Calculated properties

tetragonal ordered LiIn₀.₅Al₀.₅Se₂ in #121, titanium-for-indium substitution, 1 out of 4
functional: PET-OMat-S+D3(BJ) (machine-learned potential)
substitution energy: -0.3 eV

tetragonal Ca₄MgGa₃ in #123, germanium-for-gallium substitution (site 1 of 3), 1 out of 12
functional: r2SCAN+SOC
remark: doubtful: it includes the strain energy of another functional's geometry
substitution energy: -0.3 eV